First-principles data

chalcopyrite GaAgTe2; HSE06@PBE; theoretical smallest direct gap 1.115 eV; vs measured: band gap = 1.32 eV (chalcopyrite, 300 K)